{"compound": "Pd-Ag-Cu-Sn compound PdAg2Cu3Sn2", "space_group": "Pm", "method": "PBE", "density of electronic states g(E) within roughly 0.2 eV on either side of the Fermi level [states/eV per atom]": 0.314}
{"compound": "NiAs-type MoN", "space_group": "P6_3/mmc", "system": "uniaxially strained by +1.2% along [0001]", "method": "LDA", "density of electronic states g(E) within roughly 0.2 eV on either side of the Fermi level [states/eV per atom]": 0.466, "avg. Fermi velocity v_F [10⁵ m/s]": 7.017, "strain energy [meV/atom]": 2.950, "uniaxial stress (tension positive) [GPa]": 7.952}
{"compound": "Cr3Fe3Sn2", "space_group": "P-6m2", "method": "revTPSS", "density of electronic states g(E) within roughly 0.2 eV on either side of the Fermi level [states/eV per atom]": 0.656, "spin polarization near the Fermi level [%]": 27.25, "maximum atom-resolved spin moment [μ_B]": 2.171}
{"compound": "Au3Ge (gold germanide)", "space_group": "Fm-3m", "method": "r²SCAN", "density of electronic states g(E) within roughly 0.2 eV on either side of the Fermi level [states/eV per atom]": 0.180, "avg. Fermi velocity v_F [10⁵ m/s]": 12.14}